- K2YNpO6 in No. 225: r²SCAN computed direct gap E_g,dir with spin-orbit coupling included 1.12 eV
- SrHf4(AsO4)6 in No. 148: r²SCAN computed direct gap E_g,dir with spin-orbit coupling included 5.27 eV
- ReS2O9Cl in No. 2: r2SCAN+rVV10 computed direct gap E_g,dir with spin-orbit coupling included 2.86 eV
- C12I4F6 in No. 18: r2SCAN+rVV10 computed direct gap E_g,dir with spin-orbit coupling included 3.35 eV
- AgHfF5 in Immm: r²SCAN computed direct gap E_g,dir with spin-orbit coupling included 3.57 eV
- Sr3CaPtO6 in R-3c: r²SCAN computed direct gap E_g,dir with spin-orbit coupling included 2.81 eV
- K3YTe2O9 in No. 194: r²SCAN computed direct gap E_g,dir with spin-orbit coupling included 3.47 eV
- AgAuS in No. 11: r2SCAN+rVV10 computed direct gap E_g,dir with spin-orbit coupling included 0.31 eV